Calculated properties

TASK gives RbNiO6I in P312 a median photon energy of the optical transitions of 4.154 eV.

PBEsol gives Co5Al4Sn in P4/mmm a lowest zone-center optical phonon frequency (negative if imaginary) of 79.11 1/cm.

PET-MAD-S 1.6 (machine-learned potential) predicts that Sc2Au2Cd3 in R-3m (-1.2% biaxial strain in the (0001) plane) has a volume per atom of 20 Å^3/atom.

HSE06 predicts that Ti4TaCrSi4 in P3m1 has a net spin moment of 0.3 μB per atom.

PBEsol gives MgWCo4Ga2 in P4/mmm a calculated VBM–CBM gap of 0.0 eV.

r2SCAN predicts that MnFe4Ni3 in C2 has a unit-cell edge length a of 5.208 angstrom, a b lattice parameter of 10.38 angstrom, a lattice parameter c of 4.303 angstrom, a calculated density of 8.047 g cm⁻³, an average nearest-neighbor distance ⟨dNN⟩ of 2.483 angstrom and an interaxial angle β in the conventional cell of 126.3 deg.

SevenNet-0 (machine-learned potential) predicts that Cu6Se in R-3m (remark: doubtful: it relaxed to a cell whose proportions differ from the given one's by over 8%) has a ΔEf of 0.1 eV/atom.

HSE06+D3 gives Sr2TeI2 in R-3m a calculated direct gap Eg,dir of 4.169 eV, a Hill shear modulus of 7.07 GPa, an isotropic Young's modulus in the Voigt–Reuss–Hill (VRH) scheme of 17.91 GPa, a second-order elastic constant C11 of 34.42 GPa, a second-order elastic constant C12 of 8.93 GPa and a second-order elastic constant C13 of 6.31 GPa.

vdW-DF-cx gives Cs2BaCd2Se4 in C2/m a CBM effective mass of 0.23 m₀.

PBEsol predicts that Y3Zn2Ga in P-3m1 (+1.6% equibiaxial strain in (0001)) has a volume per atom of 22 Å^3/atom.

r2SCAN predicts that Ag4AlGaB2S8 in C2 has a hole eff. mass (directional harmonic avg.) of 0.904 m₀.

r2SCAN gives Nb3MoCu2Al6 in P3m1 (+3% shear strain between [11-20] and [0001]) an electronic DOS in a window of about ±0.4 eV centered on the Fermi energy of 0.309 states/eV per atom, a strain-induced change in total energy of 4.881 meV/atom and a shearing stress (τ) of 3.498 GPa.

SCAN predicts that TiVCr2N4 in Pmm2 (at 4.5 GPa) has a R(589 nm) of 40.01 %, a refractive index at 589 nm of 2.683, an extinction coefficient at 589 nm of 2.079, a refractive index at 193 nm of 2.210 and an extinction coefficient at 193 nm of 1.716.

evGW@r2SCAN gives Ga2BN3 in Imm2 (at a pressure of 10 GPa) a calculated VBM–CBM gap of 4.4 eV.

HSE06 gives NbPt3 in Pm-3m an incompressibility of 276 GPa.

PBEsol predicts that BiVF6 in R-3 (on the lattice of BiCrF6) has an electronic DOS in a window of about ±0.2 eV centered on the Fermi energy of 0.939 states/eV per atom, a spin polarisation near the Fermi level of 100 % and a largest on-site spin moment of 1.707 Bohr magnetons.

AM05+U gives CuMoF6 in R-3 an electronic DOS in a window of about ±0.2 eV centered on the Fermi energy of 0.787 states/eV per atom, a spin polarisation near the Fermi level of 100 % and a largest on-site spin moment of 1.035 Bohr magnetons.

TM gives NbNi5 in F-43m a ΔEf of -0.2 eV/atom.

PBEsol gives Sc2Nb2Fe2SiGe3 in Cm (-1.5% equibiaxial strain in (100)) a volume per atom of 15 Å^3/atom.

r2SCAN+rVV10 predicts that carbon diselenide in P-3m1 has a ΔEf of 1.4 eV/atom.

SevenNet-0 (machine-learned potential) predicts that VPt3 in Pmmn has a Debye temperature derived from elastic moduli of 251.5 K.

r2SCAN-L predicts that W3TiSe8 in P-6m2 (remark: doubtful: it includes the strain energy of another functional's geometry) has a ΔEf of -0.7 eV/atom.

PBEsol gives W3TaSi8 in Cmmm an electronic DOS in a window of about ±0.4 eV centered on the Fermi energy of 0.207 states/eV per atom.

GLLB-SC predicts that face-centered cubic argon (remark: doubtful) has a hole eff. mass (directional harmonic avg.) of 4.211 m₀.